First-principles data

Within r2SCAN, Ba₃Mg₂PuO₉ in P-3m1, no. 164 is found to have a 2p orbital population per O atom (occupied states) of 5.0 and a centroid of the occupied O 2p PDOS (E_F = 0) of -2.45 eV.
Rb₂OsO₂F₄ in C2/m, no. 12 was studied in r2SCAN, where its main component V_zz of the EFG tensor at Rb equals -1.46 ×10²¹ V/m², its EFG asymmetry parameter η at the Rb site equals 0.41, its absolute value of eQV_zz/h at the rubidium nucleus equals 4.71 MHz, its highest ν_NQR(Rb) equals 2.42 MHz, its main component V_zz of the EFG tensor at O equals -7.58 ×10²¹ V/m² and its EFG asymmetry parameter η at the O site equals 0.03.
SrCuBi2 in P4/nmm was studied in r2SCAN+rVV10, where its real dielectric function ε_1(633 nm) equals -1.4 and its optical dielectric constant (imaginary part, 633 nm) equals 3.1.
Within r2SCAN, Sr3Mg7Pt4 in C2/m is found to have a cell volume per atom of 22.8 Å3/atom.
SO2Cl2 in Fdd2 was studied in r2SCAN+rVV10, where its valence-band separation E_v1 − E_v2 equals 0.00 eV.
Within r2SCAN+rVV10, lithium hypophosphite in C2/m, no. 12 is found to have an effective mass of electrons along the crystallographic b axis of 0.49 mₑ, an effective electron mass at 9° to the ab-plane normal of 1.4 mₑ and an electron effective mass along a direction 9° from [100] of 2.6 mₑ.
alpha-copper niobate was studied in r2SCAN, where its ratio of bulk modulus to shear modulus equals 2.02, its longitudinal speed of sound equals 5.97 km/s, its speed of sound (transverse waves) equals 3.26 km/s, its mean sound speed equals 3.63 km/s, its Debye temperature θ_D equals 481 K and its minimum lattice contribution to the thermal conductivity equals 1.4 W/(m·K).
Within r2SCAN, CaRuB in P-6m2 is found to have a CIE L* of 77, a CIELAB red-green coordinate a* of -5, a CIELAB b* (+ yellow, − blue) of 5 and a CIELAB chroma C* of 7.
Cu3AuZn4 in P4/mmm was studied in r2SCAN (remark: metallic, and in good metals electrons carry most of the heat), where its ratio of bulk modulus to shear modulus equals 3.96, its longitudinal speed of sound equals 4.21 km/s, its speed of sound (transverse waves) equals 1.83 km/s, its mean sound speed equals 2.07 km/s, its Debye temperature θ_D equals 260 K and its minimum lattice contribution to the thermal conductivity equals 0.78 W/(m·K).
CaZnPb in P6₃/mmc, no. 194 was studied in r2SCAN, where its elastic constant C11 equals 107 GPa, its elastic constant C12 equals 39.0 GPa, its elastic constant C13 equals 19.4 GPa, its elastic constant C33 equals 42.9 GPa and its elastic constant C44 equals 25.0 GPa.
Within r2SCAN, ScMg₂Pd₅ in I4/mmm, no. 139 is found to have an elastic constant C11 of 189 GPa, an elastic constant C12 of 87.9 GPa, an elastic constant C13 of 112 GPa, an elastic constant C33 of 162 GPa, an elastic constant C44 of 74.6 GPa and an elastic constant C66 of 66.6 GPa.
Within r2SCAN shifted to the HSE06 gap, SrZnOSe in P2₁2₁2₁, no. 19 is found to have a long-wavelength limit of the optical refractive index n_∞ of 2.15, a clamped-ion dielectric permittivity ε(∞) of 4.64, a 589 nm refractive index of 2.24, an optical birefringence (λ → ∞) of 0.113, a birefringence (λ = 589 nm) of 0.133 and an Abbe no. of 18.